Simulation summary

crystal & space group & functional & remark & E_form [eV atom⁻¹] \\
\hline
SrZn2Y intermetallic & Fm-3m, cubic & PET-OMat-S (machine-learned potential) & - & -0.21 \\
magnesium zinc copper oxide Mg2ZnCu2O5 & Imm2, orthorhombic & LDA & - & -1.60 \\
Rh2PtNiAl4 intermetallic & R-3m, rhombohedral & PET-OMat-S (machine-learned potential) & - & -0.91 \\
MgLa2Hg3 intermetallic & P4/mmm, tetragonal & HSE06 & doubtful: it relaxed to a cell whose proportions differ from the given one's by over 8% & -0.49 \\
calcium magnesium germanide CaMgGe & F-43m, cubic & r2SCAN & - & -0.58 \\
TaAg2 intermetallic & Cmcm, orthorhombic & PBEsol & - & 0.37 \\
hafnium zirconium titanium telluride HfZrTiTe6 & P3m1, trigonal & r2SCAN+D3(BJ) & - & -0.95 \\
Zr2NbMo3 intermetallic & R-3m, rhombohedral & LAK & - & -0.11 \\
Sc3Ga & Pm-3m & mBEEF & - & -0.30 \\
MoGaOCl4 & C2, monoclinic & rVV10 & - & -1.30 \\
titanium aluminum tantalum carbide TiAlTa2C4 & P2/m, monoclinic & HSE06 & - & -0.57 \\
rubidium magnesium cadmium arsenide Rb2MgCdAs2 & P-4m2, tetragonal & LDA & - & -0.64 \\
HfZr2Pd intermetallic & P4/mmm, tetragonal & RPA@r2SCAN & - & -0.36 \\
AgTaWMo intermetallic & Cmm2, orthorhombic & HSE06 & - & 0.31 \\
Zr6InZn intermetallic & Pm-3, cubic & rev-vdW-DF2 & - & -0.19 \\
barium silver germanide BaAgGe3 & I4mm, tetragonal & PET-OMAD-S (machine-learned potential) & - & -0.38 \\
MgGeTeO6 & P312, trigonal & r2SCAN & - & -1.79 \\
Al7As2Sb5 & R3m & MS-B86bl & doubtful: it includes the strain energy of another functional's geometry & -0.25 \\
SnSbTe3 & P21/m, monoclinic & rVV10 & - & -0.15 \\
Mg3ScAg4 intermetallic & P4/mmm, tetragonal & SOGGA & - & -0.23 \\
Ti4Pt4SiGe3 & P-43m, cubic & r2SCAN & - & -1.01 \\
copper bismuth fluoride CuBi2F8 & C2/m, monoclinic & r2SCAN+rVV10 & - & -2.40 \\
As2Te5 & C2/m & HSE06+D3(BJ) & - & 0.06 \\
La3YTe4F4 & P2/m, monoclinic & PBEsol & - & -2.54 \\